DFT results

HISS gives Mn8Ga3Ge (Amm2) an electronic density of states near the Fermi level (within about 0.4 eV) of 0.196 states/eV per atom, a near-EF spin polarization of 13.41 % and a largest local spin magnetic moment μ_spin of 4.296 μB.

HSE12s predicts that a neutral Cu-on-Au antisite (site 1 of 7) in Au13Cu3 (Amm2) (32-atom cell) has an electronic density of states near the Fermi level (within about 0.4 eV) of 0.206 states/eV per atom.

r²SCAN+D3(BJ) predicts that the point defect Ge_Sn (site 2 of 4) in ordered SnS1.5Te0.5 (Pm, #6) (1 of 8 replaced) has an electronic density of states near the Fermi level (within about 0.4 eV) of 0.168 states/eV per atom.

HSE12 predicts that LaSc2Rh9 (C2/m) has an electronic density of states near the Fermi level (within about 0.4 eV) of 0.561 states/eV per atom.

PBEsol predicts that the point defect Ag_Pd in Pd2In3 intermetallic (P-3m1, #164) (1 of 12 replaced) has an electronic density of states near the Fermi level (within about 0.4 eV) of 0.272 states/eV per atom.

r²SCAN gives a neutral V-on-Ni antisite (next to 2 Ni, 4 V and 6 Zr) in ZrVNi (Amm2) (36-atom cell) an electronic density of states near the Fermi level (within about 0.4 eV) of 1.115 states/eV per atom.

r²SCAN gives Pb substituting for Al in Fe3Al (Fm-3m) (12.5% Pb) an electronic density of states near the Fermi level (within about 0.4 eV) of 0.749 states/eV per atom, a near-EF spin polarization of -53.84 %, a net spin magnetisation per cell of 59.62 μB and a largest local spin magnetic moment μ_spin of 2.697 μB.

r²SCAN+SOC gives A15 AuNb3 an electronic density of states near the Fermi level (within about 0.4 eV) of 1.137 states/eV per atom.